Simulation summary

Formula & System & Theory & Result \\
\hline
CH3CH2C/Ru(10-15) adsorption system & - & rev-vdW-DF2 & net Bader charge of the adsorbate -0.54 e; work function shift on adsorption at 1 adsorbate per 1.35 nm² -0.22 eV; ω_max of the adsorbate (harmonic) 3002 cm^-1 \\
MoO2Cl2* on B-precovered Mo(110), 23.2 B nm⁻² & surface cell area 1.12 nm² & rev-vdW-DF2 & net Bader charge of the adsorbate -0.73 e; ΔΦ_ads 0.27 eV; ω_max of the adsorbate (harmonic) 995 cm^-1 \\